Task: estimate the PET-MAD-S 1.6 (machine-learned potential) result for wurtzite GaN (space group P63mc, No. 186) (+1% biaxial strain parallel to (11-20)).
Answer: mean lattice thermal conductivity at 300 K 197.0 W/(m K), lattice thermal conductivity across the c axis at 300 K 198.7 W/(m K), lattice thermal conductivity along the c axis at 300 K 193.7 W/(m K) and mean lattice thermal conductivity at 300 K with a single isotope of each element 268.0 W/(m K)
Experimentally, GaN (P63mc) has a thermal conductivity of 2 W/(cm K) (single crystal, 1e+18 carriers per cm³, in the basal plane, 298 K, n-type, laser flash) and a thermal conductivity of 2 W/(cm K), or 200 W/(m K) (single crystal, 1e+18 carriers per cm³, along c, 298 K, n-type, laser flash). Experimentally, unstrained GaN (wurtzite, P63mc) has a thermal conductivity of 2 W/(cm K).

Q: What does BLYP give for tetragonal intermetallic Li2MgZnBi2 (space group P-4m2, No. 115)?
A: The volume is 27 Å³ per atom.

Q: What does r²SCAN+D3(BJ)-ATM give for rhombohedral intermetallic Sr2Pd3In (space group R-3m, No. 166)?
A: The energy of formation is -0.7 eV per atom.

Q: What does r²SCAN give for trigonal GaBNAs (space group P3m1, No. 156)?
A: The highest zone-centre vibration of the computed cell is 861.3 cm⁻¹.